DFT results

Crystal, Case, Theory, Remark, ²⁷Al quadrupolar coupling constant [MHz]
wurtzite AlN, "W substitutional on Al, charge +1, spin 1, about C3v symmetry, nucleus: Al with 4 N at 1.89 to 1.91 Å, 3.26 Å from the atom with the most spin, mean of 3 alike", PBEsol on HSE06 geometries, "the sign means little, as η is near 1", -1.69